cyclo[C(CH(CH3)2)CH(O)CHC(CH2)CHCH]* on Ru(0001) by RPBE//rev-vdW-DF2 (remark: the same calculation in rev-vdW-DF2 missed its lab check) => formation energy (against CH4(g), H2O(g) and H2(g)) 11.04 eV